Computed values

crystal; space group; method; electronic density of states near the Fermi level (within about 0.2 eV) [states/eV per atom]
TaAl5; R32; r2SCAN; 0.200